According to PBE, the (100) surface of KAlF4 [I-4m2] (18.3 Å film) has an ionization potential (IP) of 8.88 eV.
According to PBEsol, In<sub>2</sub>Ga<sub>2</sub>As<sub>3</sub>Sb (11-20) [R3m, no. 160] (6.4 Å film) has a mean nearest-neighbour distance of 2.538 Å, a slab thickness between the outermost nuclei of 4.880 Å and a minimum distance between any two atoms of 2.424 Å.
At the PBE level, V<sub>As</sub> (q = 0) (site 1 of 4) in Ga<sub>2</sub>NAs [Cm, no. 8] (32-atom cell) (remark: doubtful) shows a density of states within about 0.4 eV of the Fermi energy of 0.121 states/eV per atom.
At the r2SCAN+rVV10 level, Hf2TiVO8 [Pm] shows a maximum site-projected spin moment of 0.975 μB.